Computed values

| formula | symmetry | system | functional | remark | result |
|---|---|---|---|---|---|
| rhombohedral Y₃RhO₆ | R3̄ | - | r²SCAN | - | static dielectric constant ε0 12.2 |
| trigonal YCuZnP₂ | P3m1 | at 600 K | r²SCAN | - | v_median of heat carriers along the axis of smallest κ 2.1 km/s; median relaxation time τ of the heat carriers in the most thermally resistive direction 7.6 ps |
| Mg2TiSnO6 | R3 | - | r²SCAN | signs depend on the cell's orientation | piezoelectric strain tensor component d11 -1.4 pC/N; piezoelectric strain tensor component d14 0.7 pC/N; piezoelectric strain tensor component d15 9.2 pC/N; piezoelectric strain tensor component d22 3.0 pC/N; piezoelectric strain tensor component d31 -0.5 pC/N; piezoelectric strain tensor component d33 2.3 pC/N |
| monoclinic SnTe₂Se₆ | C2/m | - | r²SCAN+rVV10 and r²SCAN | - | wavenumber ν̃ of the most intense IR line 75 cm⁻¹; band strength A of the most intense IR absorption 2357 km/mol; ΣI_IR 4979 km/mol; highest polar LO phonon frequency 242 cm⁻¹ |
| trigonal AgVTeO₆ | P3̄1c | - | r²SCAN | - | volume 12.6 Å^3/atom |
| trigonal PdAuBi₂ | P3̄m1 | - | r²SCAN | - | temperature coefficient of resistance (TCR) at 300 K 0.34 % per K; resistivity ρ at T = 77 K 3.8 μΩ·cm; lowest 8 nm nanowire resistivity among the three axes at 300 K 28 μΩ·cm; 300 K current-weighted mean free path of conduction electrons 7.9 nm; τ_Drude (300 K) 7.4 fs; κe (Wiedemann–Franz, 300 K) 44 W/mK |
| trigonal ZnO | P3m1 | - | r²SCAN + SOC | The undoped crystal's own electrons and holes change the coefficient by 10 μV/K or more up to 10¹⁸ per cm³ at 900 K, and the second set's often at heavier doping and lower temperature too. Those values hang on the gap, and on giving electrons and holes the same relaxation time. r2SCAN usually makes a gap too narrow. HSE06 gives these bands a gap of 2.44 eV | intrinsic S at T = 900 K (DOS scattering model) -610 uV/K |
| CuSb2Xe4F20 | I-4 | - | r²SCAN+rVV10 | - | highest lattice vibrational frequency 671 cm⁻¹; frequency of the uppermost LO branch as q → 0 671 cm⁻¹; phonon band centre 259 cm⁻¹; Debye temperature from the first moment of the phonon density of states 497 K; largest gap in the vibrational density of states (VDOS) 60 cm⁻¹; vibrational zero-point energy 48.2 meV atom⁻¹ |